With r2SCAN meta-GGA, we obtain for intermetallic LaPt<sub>2</sub>GaAl (space group I-4m2) a plasma frequency of 5.62 eV, a rms Fermi velocity of 6.15 ×10⁵ m/s, a resistivity times mean free path of 10.1 ×10⁻¹⁶ Ω m², a lowest plasma frequency of 3.74 eV, a highest plasma frequency of 6.36 eV and a resistivity times mean free path along best axis of 7.89 ×10⁻¹⁶ Ω m².